Calculated properties

Ir<sub>4</sub>Ba<sub>3</sub>Ge<sub>4</sub> [I-42m], Ru substituting for Ir (Ru<sub>Ir</sub>), substituted fraction x = 1/12 | r2SCAN+rVV10 | density of states within about 0.4 eV of the Fermi energy: 0.539 states/eV per atom
Sr3V2O8 [R-3m], Ta substituting for V, 1 in 4 | DFT-PBEsol | substitution energy: -0.21 eV
RhIr<sub>5</sub> [Amm2], (110) surface plane, slab thickness = 4.6 Å | DFT-PBEsol | average nearest-neighbor distance: 2.536 Å | film thickness measured between the outermost atomic centers: 3.077 Å | minimum interatomic distance: 2.508 Å
NbAsSe5 [P21/m], sheet, 1 layer | DFT (LDA) | density of states within about 0.2 eV of the Fermi energy: 0.384 states/eV per atom
Ni<sub>2</sub>Co<sub>5</sub>Mn<sub>3</sub> [P4/mmm] | PET-OMat-S (machine-learned potential) (remark: not the ground state) | B<sub>0</sub>: 71 GPa
Rh8Pd [I4/mmm], (100) surface, 8.0 Å film | PET-OMat-S (machine-learned potential) | specific surface energy: 2.34 J m-2
MoNb<sub>2</sub>Zr<sub>3</sub>N<sub>6</sub> [P-6m2] | DFT-HSE06 | B<sub>0</sub>: 306 GPa
chalcopyrite SnZnAs<sub>2</sub>, Fe substituting for Sn (Fe<sub>Sn</sub>), substituted fraction x = 1/10 | DFT (LDA) (remark: doubtful: the moment doesn't fit the electron count, so bands are partly filled on this k-mesh) | calculated energy separation between the highest filled and lowest empty states: 0.000 eV
Al<sub>3</sub>Ga<sub>2</sub>PtSc<sub>3</sub> [P-62m] | DFT-r2SCAN | unit-cell parameter a: 6.677 Å | cell length c: 4.110 Å
BaCoO3 [Cmcm], (100) surface, 5.7 Å film | DFT-r2SCAN | CBM depth below vacuum: 3.13 eV
InSc<sub>2</sub>Mg [Pmmm], (110) surface plane, slab thickness = 5.2 Å | vdW-DF-cx | calculated E<sub>g</sub>: 0.00 eV
MoTaS<sub>3</sub>Te [Imm2], neutral antisite Ta on the Mo sublattice (Ta<sub>Mo</sub>), 24 atoms per supercell | HISS (remark: doubtful: the cells may differ in a second way, such as a distortion that only some of them made, so their differences needn't come from the stated change) | density of states within about 0.4 eV of the Fermi energy: 0.254 states/eV per atom
RhMnAsO [P4/nmm], Cl substituting for O (Cl<sub>O</sub>), substituted fraction x = 1/8 | PBEsol+DMFT | largest lasting magnetic moment of any d shell in the paramagnetic regime: 4.700 Bohr magnetons | largest unscreened (instantaneous) d-shell local moment: 4.730 Bohr magnetons
SnRh<sub>2</sub>Ti [I4/mmm], (100) surface plane, slab thickness = 4.1 Å | r2SCAN+SOC | density of states within about 0.2 eV of the Fermi energy: 0.937 states/eV per atom
Mo<sub>3</sub>S<sub>5</sub>Se [P3m1], Bi substituting for Mo (Bi<sub>Mo</sub>) (site 2 of 3), substituted fraction x = 1/12 | rVV10 (remark: doubtful) | substitution energy: 5.84 eV
Cu2ZrSSeTe [P-1], Po substituting for Te, 1 in 4 | DFT-r2SCAN | unit-cell parameter a: 3.960 Å | b: 7.336 Å | cell length c: 9.972 Å | average distance from the dopant site to its 3 nearest neighbors: 2.717 Å | volume change per atom: 1.505 %
TiTe [P4/nmm], neutral vacant Te site (Vac<sub>Te</sub>), 32-atom supercell, Ti-rich conditions | HSE06+D3(BJ) (remark: doubtful: it includes the strain energy of another functional's geometry) | formation energy E<sub>f</sub>: 2.19 eV
HgZn<sub>3</sub>S<sub>2</sub>Se<sub>2</sub> [C2] | DFT-PBEsol | hole effective mass m<sub>h</sub>* harmonically averaged over directions: 0.238 mₑ | shear modulus (VRH average): 26.30 GPa | Young's modulus (Voigt–Reuss–Hill average): 69.80 GPa | frequency of the highest optical mode at Γ in the computed cell: 310.7 cm⁻¹ | excess enthalpy over a mechanical mixture of I-42d Hg<sub>2</sub>SSe and I-42d Zn<sub>2</sub>SSe: 8.685 meV per atom | Hill-averaged Poisson ratio: 0.327
AlIr<sub>2</sub>HfSr [I-4m2] | DFT-PBEsol | calculated E<sub>g</sub>: 0.00 eV
Mo3S5Te [Cm] | vdW-DF (remark: doubtful: it includes the strain energy of another functional's geometry) | E<sub>form</sub>: -0.80 eV per atom
BiAsS<sub>3</sub> [Pnma], (010) surface plane, slab thickness = 7.5 Å | HISS (remark: doubtful: it includes the strain energy of another functional's geometry) | specific surface energy: 0.16 J m-2
Sb<sub>4</sub>Te<sub>3</sub> [R-3m] | r2SCANh (remark: doubtful) | calculated max. energy gap near E<sub>F</sub>: 0.263 eV | calculated energy separation between the highest filled and lowest empty states: 0.263 eV
Mn7PdN2 [P4/mmm], S substituting for N, 1 in 8 | DFT-HSE06 | maximum local spin moment: 4.181 Bohr magnetons
ScYN<sub>2</sub> [I4<sub>1</sub>/amd], (110) surface plane, slab thickness = 13.3 Å | PET-OMAD-S+D3(BJ) (machine-learned potential) | specific surface energy: 2.93 J m-2
LiO<sub>2</sub> [P2<sub>1</sub>/c], neutral vacant O site (Vac<sub>O</sub>) (4-fold site), 24 atoms per supercell | DFT-PBEsol (remark: doubtful) | total spin moment per cell: 1.997 Bohr magnetons
Al<sub>2</sub>Zn<sub>4</sub>Sc<sub>3</sub> [C2/m], (001) surface plane, slab thickness = 14.5 Å | DFT-PBEsol | WF: 3.85 eV
PtIrW<sub>2</sub> [P4/mmm], (110) surface plane, slab thickness = 9.6 Å | DFT (LDA) (remark: doubtful) | density of states within about 0.2 eV of the Fermi energy: 0.888 states/eV per atom
Al<sub>11</sub>RuY [C2/m] | optB88-vdW | density of states within about 0.4 eV of the Fermi energy: 0.410 states/eV per atom
ScKS<sub>2</sub> [R-3m], (11-20) surface plane, slab thickness = 7.6 Å | DFT-PBEsol | specific surface energy: 0.59 J m-2
MoTiN<sub>2</sub> [P-3m1] | SevenNet-l3i5 (machine-learned potential) | E<sub>form</sub>: -0.97 eV per atom
Hg<sub>2</sub>CuBSeS<sub>3</sub> [P1] | vdW-DF-cx (remark: doubtful: it includes the strain energy of another functional's geometry) | excess enthalpy over a mechanical mixture of I-4 CuHg<sub>2</sub>BS<sub>4</sub> and I-4 CuHg<sub>2</sub>BSe<sub>4</sub>: -1.251 meV per atom
Bi<sub>2</sub>CsF<sub>7</sub> [Cmmm], (100) surface plane, slab thickness = 14.5 Å | OFR2 | calculated lowest direct bandgap: 3.558 eV